GGA-PBEsol predicts that the band of the scissor of CH2 bonded to C and Ru (mixed with the C-C stretch of CH2 bonded to C and Ru; antisymmetric deformation of CH3 bonded to C; 2 modes per cell) at the reacting site after the step O-H* + Ru(EtCp)(dmpd) → O-Ru(dmpd)* + EtCpH (dmpd = 2,4-dimethylpentadienyl) on hydroxylated α-cristobalite SiO2(101) (single silanols, 4.9 OH/nm²) (simulation cell of 1.6 nm²) (remark: such values missed their lab check in r2SCAN+rVV10; the product may have lower forms) has a harmonic band position averaged over modes with intensities as weights of 1457 cm⁻¹.